Calculated properties

## In2O3 (Ia-3) with Mo on 3.12% of the In sites (9.5×10²⁰ cm⁻³), periodic array of neutral dopants, site beside 6 O, at the undoped r2SCAN lattice, site symmetry -3, no spin-orbit coupling
TASK on r2SCAN geometries results
remark: not checked against measurements; another form is close in energy, and other methods may prefer it
VBM shift upon doping, with host-core alignment: -0.024 eV
fraction of spectral weight preserved at the valence band edge: 92 %
proportion of the VBM wavefunction residing on Mo: 0.2 %
Ev(minority spin) − Ev(majority spin): 0.009 eV
energy shift of the bottom of the conduction band on doping, with the cores of the host atoms lined up: 0.099 eV
unfolded spectral weight of the conduction band minimum: 87 %

## a free-standing (001) film of 6 cation layers cut from monoclinic (P21/c) Hf0.5Zr0.5O2, Hf and Zr in alternate planes, 2×1 cell, bare, doped with 2 Gd for Hf and 1 O vacancy per 53 Å² cell, dopants in the middle layers
LDA on r2SCAN+rVV10 geometries results
remark: not checked against measurements; its sign can depend on which middle layer the dopants took
dopant-induced change in the vacuum energy difference across the slab (surface with higher E_vac before doping minus the opposite surface): -0.54 eV